Computed values

compound & symmetry & system & functional & remark & result \\
\hline
cleavage of the B–O bond in the borosilicate glass model cluster B(OH)F-OSi(OH)3 by aqueous HF & - & 3 further explicit waters, etchant at 1 mol/L, associative path & ωB97M-V/SMD//B3LYP-D4 & this method missed its lab check & electronic energy of the product complex relative to the separated reactants -66.6 kJ/mol \\
decomposition of surface-bound SiHCl2 to surface-bound SiHCl and chlorine adatom on Rh(211) & - & - & harmonic transition-state theory on rev-vdW-DF2 & this method missed its lab check on barriers & log10 of the forward rate constant in s⁻¹ (200 °C) 12.2; log10 of the forward rate constant in s⁻¹ (300 °C) 12.2; log10 of the forward rate constant in s⁻¹ (400 °C) 12.2; log10 of the backward rate constant in s⁻¹ (300 °C, per site at unit coverages) 4.1 \\
hafnium nitride & Fm-3m & Si dissolved, rich limits set by the pure elements or spontaneous vacancies, ignoring other compounds & optB86b-vdW on r2SCAN geometries & not checked against measurements & equilibrium activation energy of diffusion as an interstitial, from its most stable site (Hf-rich) 8.00 eV; equilibrium activation energy of diffusion as an interstitial, from its most stable site (N-rich) 7.78 eV \\
N_i (intralayer) in free-standing monolayer 2H-MoS2 & - & - & rev-vdW-DF2 & the same atoms are lower as another defect; such values missed their lab check & transition level above valence band (+1/0) 0.16 eV; transition level below conduction band (+1/0) 1.57 eV; transition level relative to the vacuum level (+1/0) -6.00 eV; transition level above valence band (0/-1) 1.29 eV; transition level below conduction band (0/-1) 0.44 eV; transition level relative to the vacuum level (0/-1) -4.87 eV \\
decomposition of surface-bound AlH3F to surface-bound AlH3 and fluorine adatom on W(110) & - & - & harmonic transition-state theory on r2SCAN+rVV10//rev-vdW-DF2 & the same calculation in rev-vdW-DF2 missed its lab check on barriers & log10 of the forward rate constant in s⁻¹ (200 °C) 0.7; log10 of the forward rate constant in s⁻¹ (300 °C) 2.8; log10 of the forward rate constant in s⁻¹ (400 °C) 4.3; log10 of the backward rate constant in s⁻¹ (300 °C, per site at unit coverages) 11.0 \\
Mo + CO dissociation channel of the isolated Mo(CO) molecule & - & - & ωB97M-V//ωB97X-D3(BJ) & not checked against measurements & bond dissociation energy at 0 K 0.28 eV \\
beta-silicon nitride & P63/m & P atom occupying a Si lattice site neighboring the H interstitial, net spin 0 μB at charge 0 and 1 μB at charge -1 & DD-r2SCAN & it has rearranged away from the named sites; one charge is never the lowest (negative U); the carrier changes its orbital on the way; from an extrapolated curve; such barriers missed their lab check, and real ones can be far lower & classical capture barrier from the configuration-coordinate curves (electron capture at charge 0) 0.00 eV \\
bare, unpassivated (110) RuAl & - & surface Ru atom (bonded to H, 6 Al and 4 Ru, and to Si of the adsorbate; 0.1 Å above the adsorbate-free surface's top heavy atom) beside reacted SiHCl3 (split into Cl2Si (on Ru), H (on Ru) and Cl (on Al and Ru)), coverage 1.00 per nm² & r2SCAN ΔSCF on r2SCAN+rVV10 geometries & its lab check passed, but had no case like this; other products may be lower & core-level Ru 3d5/2 binding-energy shift (relative to the substrate's own line) 0.29 eV; initial-state part of the Ru 3d5/2 shift (relative to the substrate's own line) 0.20 eV; final-state (screening) part of the Ru 3d5/2 shift (relative to the substrate's own line) 0.09 eV \\
anatase TiO2 co-doped with 2 V on Ti and 2 N on O sites per 8 formula units & - & lowest arrangement found, stress-free, space group P21 & r2SCAN+rVV10 & not checked against measurements & effective coordination number of V 4.3; largest displacement of V from its ideal site 0.31 Å; largest displacement of O from its ideal site 0.07 Å; largest displacement of N from its ideal site 0.21 Å \\
amorphous Ta2O5 surface with an OH density of 4.7 nm⁻² & - & MoO2Cl2 adsorbed on a full inhibitor layer of aniline (bound by aniline + OH* → C6H6N* + H2O; 3.9 per nm²), less one molecule per cell,, 1.27 nm² cell & r2SCAN+rVV10 & one patch of a glass that a learned potential made; the slab has a lower form & shortest distance from the molecule's Mo to the surface's O 2.34 Å; height of the precursor's Mo above the undisturbed layer's top heavy atom -0.6 Å; net Bader charge of the adsorbed molecule -0.11 e \\
amorphous mixed oxide of indium, gallium and zinc in the atomic proportions 4:2:3 & - & O atom (bonded to 2 In, 1 Ga and 1 Zn; 3.04 Å from the defect) at interstitial H (charge -1; as H on metal; nearest metals Zn at 1.8 Å, In at 1.9 Å, Zn at 3.0 Å, Zn at 3.1 Å and In at 3.2 Å) & r2SCAN & not checked against measurements; a learned potential made the glass; usually not the lowest form at this charge; without the cell's charged background, about 0.2 eV higher per unit of positive charge; with the core hole its sign may differ & initial-state O 1s binding-energy shift (relative to its element's mean in the defect-free film) 0.23 eV; initial-state O 1s binding-energy shift (relative to the same atom without the defect) -0.23 eV \\
CH2NH adsorbed on Al-terminated Al3Ta(110) & - & - & rev-vdW-DF2 & - & shortest bond from adsorbate C to surface Ta 2.42 Å; shortest bond from adsorbate N to surface Al 1.94 Å; C-H bond length within the adsorbate 1.10 Å; C-N bond length within the adsorbate 1.51 Å; N-H bond length within the adsorbate 1.03 Å \\
the gas-phase dissociative electron attachment e⁻ + Sb(vinyl)Cl2 → Sb(vinyl)Cl + Cl⁻ & - & - & r2SCAN-D4//ωB97X-D3(BJ) & not checked against measurements & thermochemical threshold energy at 0 K -0.25 eV \\
additional Cl atom in a-Ta2N & - & in one cell, at the most stable site, with nearby atoms Ta 2.51, Ta 2.56, Ta 2.67, Ta 2.68, Ta 2.78, N 2.79 Å away, without zero-point energy & PBEsol on rescaled r2SCAN geometries & not checked against measurements; the glass itself settled at a site, which makes this unsure; a most stable site has a host atom moved to another place, and a lower one may have been missed; a learned potential made the glass & solution energy at the most stable site (per atom, from Cl2 gas) -1.30 eV \\
amorphous mixed oxide of indium, gallium and zinc in the atomic proportions 3:1:1 & - & In atom (bonded to 4 O and 1 H; to 5 O without the defect; 1.79 Å from the defect) at an O vacancy holding two H (charge 0; as two H on metals; the missing O was bonded to 2 In and 2 Zn; nearest metals Zn at 1.9 Å, In at 2.2 Å, Zn at 2.5 Å, In at 2.5 Å and Zn at 3.0 Å) & LAK on r2SCAN geometries & such values missed their lab check, which had only other elements; a learned potential made the glass & quadrupole coupling C_Q of ¹¹⁵In 292 MHz \\
bare Cu(111) slab & - & tetrakis(dimethylamido)hafnium adsorbed on a full inhibitor layer of trichloro(propyl)silane (bound by Si(nPr)Cl3 → SiC3H7Cl2* + Cl*; 2.0 per nm²), less one molecule per cell,, 1.48 nm² cell, gas at 10 Pa & transition-state theory on optB88-vdW//r2SCAN+rVV10 & not checked against measurements; with estimated vibrations & log10 of the equilibrium fractional coverage by the intact molecule, ignoring reactions (250 °C) -1.3 \\
elementary step CH3N(CH2)CH3* → CH3N(CH2)CH2* + H* at the Al/Ir-terminated (110) surface of IrAl & - & - & harmonic transition-state theory on optB88-vdW//rev-vdW-DF2 & the same calculation in rev-vdW-DF2 missed its lab check on barriers & log10 of the forward rate constant in s⁻¹ (200 °C) 6.6; log10 of the forward rate constant in s⁻¹ (300 °C) 7.6; log10 of the forward rate constant in s⁻¹ (400 °C) 8.4; log10 of the backward rate constant in s⁻¹ (300 °C, per site at unit coverages) 3.2 \\
decomposition of surface-bound CH3C(CH2)OH to surface-bound CH3C(CH)OH and hydrogen adatom on Ru(10-15) & - & - & rev-vdW-DF2 & not checked against measurements & reaction energy (each species adsorbed separately) -0.18 eV \\
clean Si(001) 2×1 & - & reaction Ge2H6(g) → GeH3* + GeH3* (dissociative adsorption; the two halves go to facing atoms of two dimer rows) at whichever two nearby dimer atoms give the lowest path (bare Si and bare Si), 2.36 nm² cell & r2SCAN+rVV10 & - & Ge-Si distance at the transition state (a bond that the reaction forms, shorter of two) 2.79 Å; Ge-Si distance at the transition state (a bond that the reaction forms, longer of two) 3.08 Å; Ge-Ge distance at the transition state (a bond that the reaction breaks) 2.58 Å; lower bound on the transition state's imaginary frequency 113 cm-1 \\
monoclinic HfO2(001) on amorphous SiO2 & - & O atom (bonded to 1 Si at 1.64 Å and 2 Hf at 2.15 to 2.23 Å; 2.2 Å from the defect's centre; 0.1 Å into the amorphous SiO2 from the interface) at an O vacancy with added 2 H (charge 0; 0.3 Å into the amorphous SiO2 from the interface) in a stack & r2SCAN ΔSCF on HSE06 geometries & atoms' shifts narrowly missed their lab check; one small model of the interface; atoms move off their sites; includes this model's interface dipole & core-level O 1s binding-energy shift (relative to the mean line inside the monoclinic HfO2 without the defect) 0.86 eV \\
Th at the Σ5 symmetric tilt grain boundary on the (310) plane with [001] tilt axis in fcc Ir & - & one solute atom per 0.94 nm² & PBEsol & only its sign in r2SCAN was checked against measurements & Rice-Wang change in the work of separation per solute atom (negative if embrittling) (solute left where the cleavage finds it) -1.09 eV \\
neutral Ge–Si bond hydrolysis in GeH(SiH3)F–SiH3 (SiGe cluster model) in water & - & 3 further explicit waters, in pure water, associative path & LC-ωPBE-D3(BJ)/SMD//B3LYP-D4 & this method missed its lab check; no saddle was found, so a constrained structure stands in for it & Gibbs energy of the first transition state relative to the separated reactants (Ge-O forms, 25 °C) 25.2 kJ/mol \\
ZB gallium arsenide & - & migration of the Al_Ga–V_Ga pair, path: the lowest for long-range travel, charge -3 & HSE06 & - & migration barrier 2.02 eV \\
interstitial Co in amorphous SiO2 & - & charge -1, Fermi level at mid-gap, mean over cells' lowest sites & r2SCAN & not checked against measurements; a learned potential made the glass & solution energy (against bulk Co) 4.83 eV; solution energy (against a free Co atom) 0.20 eV \\